Computed values

Compound, Method, Remark, Result
Im3̄m Nb(110) deposited on P6₃/m Nb₃S₄(101̄0), r2SCAN+rVV10, -, work of separation 3.34 J/m²; shortest distance across 2.50 Å; contact potential -0.489 eV
Pm3̄m RbAu(110) deposited on Fm3̄m Mg₂Sn(110), r2SCAN+rVV10, -, work of separation 0.793 J/m²; shortest distance across 2.67 Å; interface dipole -1.61 eV
Cmcm InBr(010) deposited on I4/mmm Ba₃In₂O₆(001), r2SCAN+rVV10, -, work of separation 0.570 J/m²; shortest distance across 2.20 Å; interface dipole 1.41 eV
"I4/m Zr₅Te₄(100) deposited on P3̄m1 Sb₂Te(0001), coincidence cell 2", r2SCAN+rVV10, -, work of separation 0.405 J/m²; shortest distance across 3.10 Å; contact potential -0.922 eV
"I4₁/amd WB(001) deposited on Fm3̄m Au(100), coincidence cell 2", r2SCAN+rVV10, -, work of separation 2.74 J/m²; shortest distance across 2.14 Å; contact potential -0.459 eV
Fm3̄m Pt(100) deposited on Fm3̄m BaS(100), r2SCAN+rVV10, this method failed a lab check: work of separation, work of separation 1.60 J/m²
Cmc2₁ Rb₂Se₃(110) deposited on P6₃mc AlN(101̄0), r2SCAN+rVV10, -, work of separation 0.532 J/m²; shortest distance across 2.47 Å; interface dipole -1.24 eV
Fm3̄m RbBr(110) deposited on P6₃/mmc MoTe₂(0001), r2SCAN+rVV10, -, work of separation 0.234 J/m²; shortest distance across 3.74 Å; interface dipole -0.348 eV
P6̄m2 LiPd(0001) deposited on R3̄m La₂GeI₂(0001), r2SCAN+rVV10, this method failed a lab check: work of separation, work of separation 0.497 J/m²
Pm3̄m ZrRu(100) deposited on Fm3̄m HfC(100), r2SCAN+rVV10, -, work of separation 4.98 J/m²; shortest distance across 2.06 Å; contact potential -0.0514 eV
Pt(001) coating on Hf-terminated SrHfO₃(010), r2SCAN+rVV10, this method failed a lab check: a work of adhesion's change between two substrates, work of separation 1.66 J/m²; work of adhesion (at most twice the metal's surface energy) 1.66 J/m²; contact angle 110 degrees
P2₁2₁2₁ Ag₂GeO₃(010) deposited on Fmmm Cs₂P₃(001), r2SCAN+rVV10, -, work of separation 1.03 J/m²; shortest distance across 2.44 Å; interface dipole 3.92 eV
Fm3̄m ScSe(100) deposited on Pnma Ni₂Si(001), r2SCAN+rVV10, -, work of separation 2.15 J/m²; shortest distance across 2.45 Å; contact potential -0.961 eV
P6̄m2 TaN(101̄0) deposited on P6₃/mmc C(0001), r2SCAN+rVV10, -, work of separation 0.450 J/m²; shortest distance across 3.39 Å; contact potential 1.13 eV
"Fd3̄m YNi₂(111) deposited on Fm3̄m Pt(111), coincidence cell 2", r2SCAN+rVV10, -, work of separation 4.58 J/m²; shortest distance across 2.62 Å; contact potential -2.06 eV
Pm3̄m LaAlO₃(110) deposited on Pnma Sb₂S₃(101), r2SCAN+rVV10, -, work of separation 0.648 J/m²; shortest distance across 2.09 Å; interface dipole -0.606 eV
F4̄3m AlSb(110) deposited on Cmc2₁ Mg₂PN₃(100), r2SCAN+rVV10, -, work of separation 0.681 J/m²; shortest distance across 1.93 Å; interface dipole 2.44 eV
Fm3̄m La(111) deposited on Ccce AuSn₄(001), r2SCAN+rVV10, -, work of separation 2.10 J/m²; shortest distance across 3.12 Å; contact potential -0.921 eV
"P4₂/mnm Ti₂N(210) deposited on P6̄m2 MoC(101̄0), coincidence cell 2", r2SCAN+rVV10, -, work of separation 5.30 J/m²; shortest distance across 1.95 Å; contact potential -1.27 eV
Fm3̄m CrN(100) deposited on Fm3̄m MgO(100), r2SCAN+rVV10, -, work of separation 2.98 J/m²; shortest distance across 2.11 Å; interface dipole 1.90 eV
"Fddd RuAl2(101) on R-3c Al2O3(0001), fit 2", r2SCAN+rVV10, -, work of separation 1.57 J/m²; shortest distance across 1.94 Å; interface dipole 1.10 eV
"Pm-3m NdZn(110) on Fm-3m TiN(100), fit 2", r2SCAN+rVV10, -, work of separation 1.80 J/m²; shortest distance across 2.13 Å; contact potential 0.584 eV
Im-3m K(100) on P4/nmm SmSF(001), r2SCAN+rVV10, this method failed a lab check: work of separation, work of separation 0.497 J/m²
Fd3̄m LaPt₂(111) deposited on Fm3̄m CoSi₂(111), r2SCAN+rVV10, -, work of separation 2.80 J/m²; shortest distance across 2.29 Å; contact potential -1.83 eV